Ca3CSe (#221)
functional: PBEsol+D3(BJ)
formation enthalpy: -0.64 eV/atom